DFT results

## MoCl5 on am-SiO2 with a surface Si-CH3 concentration of 4.1×10¹⁴ cm⁻², 0.69 intact molecules per nm²
r²SCAN+rVV10 results
remark: one small patch, and a learned potential made the glass
d_min(Mo_ads···O_surf), nonbonded: 3.25 Å
largest Δd(Mo-Cl) on adsorption: 0.086 Å